When ZnSeF [C2] is calculated with GGA-PBEsol, the volume per atom is 20.8 Å³ per atom. We ran PET-MAD-S 1.6+D3(BJ) (machine-learned potential) on ordered Cd0.6Zn0.4S0.4Te0.6 [No. 160] and found that its volume per atom is 27.9 Å³ per atom. We ran SCAN0 on RhAsSe [P213] and found that its volume per atom is 17.1 Å³ per atom. We ran r²SCAN on LiCuAg3Zn4 [Imm2] and found that its volume per atom is 14.7 Å³ per atom. When RhNiP [No. 129] is calculated with MACE-MPA-0 (machine-learned potential), the volume per atom is 12.1 Å³ per atom. We ran rVV10 on MnNiSTe [No. 160] and found that its volume per atom is 20.6 Å³ per atom. We ran HSE on KAgReCl6 [P312] and found that its volume per atom is 29.9 Å³ per atom. When YAgSTe [No. 4] is calculated with MACE-MPA-0+D3(BJ) (machine-learned potential), the volume per atom is 24.6 Å³ per atom. We ran r²SCAN on TiTa2W4 [C2/m] and found that its volume per atom is 16.5 Å³ per atom. When PtGaS [No. 4] is calculated with GGA-PBEsol, the volume per atom is 17.0 Å³ per atom. We ran r2SCAN+rVV10 on ZrIrGa2 [No. 63] and found that its volume per atom is 16.5 Å³ per atom. We ran GAM on Sr4PbS5 [No. 139] and found that its volume per atom is 28.4 Å³ per atom.